First-principles data

orthorhombic HfNi2Si2 (Fmmm) by PBEsol → transverse speed of sound in a polycrystal 3.123 km/s, elastic Debye temperature 439.3 K
trigonal Ga2B4As3Sb3 (P3m1), -1% biaxial strain parallel to (0001) by PBEsol (remark: without LO-TO splitting) → highest zone-center phonon frequency 651 cm⁻¹
trigonal RbFeO6Cl (P312) by r2SCAN → formation energy -0.51 eV per atom
monoclinic TiW2NbC2 (Pm), at the lattice parameters of TiTa2NbC2 by r2SCAN+rVV10 → density of states within about 0.2 eV of the Fermi level 0.377 states/eV per atom
rhombohedral MgZn5 (R32) by PET-OMAD-S (machine-learned potential) → volume 14.9 Å³ per atom
tetragonal Y4Au3Li (P4/mmm) by PET-MAD-S 1.6 (machine-learned potential) → elastic constant C44 26.05 GPa, Poisson's ratio (Hill average) 0.313, longitudinal speed of sound in a polycrystal 3.453 km/s, transverse speed of sound in a polycrystal 1.802 km/s, elastic Debye temperature 209.4 K
tetragonal V2AuCu (P4/mmm) by PBEsol → bulk modulus 199 GPa
TaNi2P2 (P-3m1) by PBEsol+DMFT → largest lasting moment of a d shell in the paramagnet 0.057 μB, largest instantaneous moment of a d shell 0.980 μB, mass enhancement of the quasiparticles 1.152
hexagonal WMoTiC3 (P-6) by r2SCAN → density 9.606 g/cm³, mean distance to the nearest neighbour 2.189 Å, lattice constant a 5.095 Å, lattice constant c 2.797 Å, mean distance from the Ti site to its 6 nearest neighbours 2.233 Å
PdTe3Se2 (P2/m) by PBEsol → calculated band gap 0.00 eV
TaNi2In (Fm-3m) by PBEsol → elastic constant C44 98.32 GPa, Poisson's ratio (Hill average) 0.360, longitudinal speed of sound in a polycrystal 4.786 km/s, transverse speed of sound in a polycrystal 2.241 km/s, elastic Debye temperature 310.3 K
trigonal TaNbInC (P-3m1) by MACE-MPA-0 (machine-learned potential) → bulk modulus 168 GPa